Calculated properties

| crystal | symmetry | system | functional | result |
|---|---|---|---|---|
| Al2SnS4 | Cccm | (010) surface, ending in half a plane of Sn over S | r2SCAN | outer atoms move out from slab middle (Sn) -0.57 Å |
| BN | F-43m | (110) surface plane, terminated by half a layer of BN, with BN beneath | r2SCAN | outer atoms move out from slab middle (B) -0.14 Å; outer atoms move out from slab middle (N) 0.01 Å |
| Sr3Ga4 | Immm | (001) surface, ending in Sr over Ga | r2SCAN | outer atoms move out from slab middle (Sr) 0.04 Å |
| O$_{6}$Pt$_{2}$Sr$_{3}$ | C2/c | (010) surface plane, Sr$_{2}$O$_{2}$-terminated, with Sr beneath | r2SCAN | outer atoms move out from slab middle (Sr) -0.14 Å; outer atoms move out from slab middle (O) 0.00 Å |
| ErRh3Si2 | Imma | (011)-oriented surface, outermost layer a half-occupied layer of Rh, subsurface Er | r2SCAN | outer atoms move out from slab middle (Rh) -0.05 Å |
| MgNb$_{2}$O$_{4}$ | Pbcm | (110) surface plane, terminated by 2 Nb, with 3 O beneath | r2SCAN | outer atoms move out from slab middle (Nb) 0.12 Å |
| CuO$_{8}$P$_{2}$Ti | P2$_{1}$/m | (011) surface plane, terminated by half a layer of O, with Cu, half a layer of O and P beneath | r2SCAN | outer atoms move out from slab middle (O) -0.53 Å |
| Ta3Sn | Pm-3n | (110) surface, ending in half a plane of Sn over Ta | r2SCAN | outer atoms move out from slab middle (Sn) -0.02 Å |
| AlCaPt | Pnma | (100) surface plane, Ca-terminated, with Al beneath | r2SCAN | outer atoms move out from slab middle (Ca) -0.07 Å |
| AlGa$_{3}$P$_{4}$ | I-42m | (102) surface plane, AlGa3P4-terminated, with AlGa3P4 beneath | r2SCAN | outer atoms move out from slab middle (P) 0.19 Å; outer atoms move out from slab middle (Ga) -0.42 Å; outer atoms move out from slab middle (Al) -0.41 Å |
| NiAs-type CrSe | - | (10-11) surface plane, terminated by half a layer of Cr, with Se beneath | r2SCAN | outer atoms move out from slab middle (Cr) -0.57 Å |
| Ge$_{3}$Ni$_{5}$ | C2/c | (001) surface plane, terminated by half a layer of Ge, with Ni beneath | r2SCAN | outer atoms move out from slab middle (Ge) -0.13 Å |
| CoIrO$_{6}$Sr$_{3}$ | R-3c | (01-12) surface plane, terminated by half a layer of SrCo, with O beneath | r2SCAN | outer atoms move out from slab middle (Sr) -0.10 Å; outer atoms move out from slab middle (Co) -0.25 Å |
| Cd2Ge2As3P | C2 | (100) surface, ending in half a plane of As over CdGe | r²SCAN+rVV10 | outer atoms move out from slab middle (As) 0.15 Å |
| CuMnSb | F-43m | (110) surface plane, CuMnSb-terminated, with CuMnSb beneath | r2SCAN | outer atoms move out from slab middle (Cu) -0.12 Å; outer atoms move out from slab middle (Sb) 0.12 Å; outer atoms move out from slab middle (Mn) -0.16 Å |
| Al$_{2}$H$_{2}$Sr | P-3m1 | (0001) surface plane, terminated by half a layer of Sr, with H beneath | r2SCAN | outer atoms move out from slab middle (Sr) -0.51 Å |
| Ag$_{2}$As$_{2}$BaCa | P-3m1 | (10-11) surface plane, terminated by half a layer of Ca, with Ag beneath | r²SCAN+rVV10 | outer atoms move out from slab middle (Ca) -0.54 Å |
| C$_{4}$H$_{14}$MnN$_{8}$O$_{6}$ | P-1 | (010) surface plane, terminated by O (out of HO), with H (out of HO) and H beneath | r²SCAN+rVV10 | outer atoms move out from slab middle (O) -0.08 Å |
| CaO$_{2}$Zn | Pnma | (001) surface plane, O-terminated, with Zn beneath | r2SCAN | outer atoms move out from slab middle (O) -0.15 Å |
| AgInMg$_{2}$Te$_{4}$ | I-42m | (001) surface plane, terminated by half a layer of Mg, with 2 Te beneath | r²SCAN+rVV10 | outer atoms move out from slab middle (Mg) -2.49 Å |
| TiS3 | P21/m | (10-1) surface, ending in S over 2 S | r²SCAN+rVV10 | outer atoms move out from slab middle (S) -0.01 Å |
| Heusler HfInPd$_{2}$ | - | (100) surface plane, terminated by half a layer of Pd, with HfIn beneath | r2SCAN | outer atoms move out from slab middle (Pd) -0.15 Å |
| Mo$_{2}$O$_{8}$Zr | C2/m | (001) surface plane, O-terminated, with Mo beneath | r²SCAN+rVV10 | outer atoms move out from slab middle (O) -0.03 Å |
| BaFO$_{4}$Ru | P-1 | (001) surface plane, terminated by 2 O, with Ru beneath | r2SCAN | outer atoms move out from slab middle (O) 0.13 Å |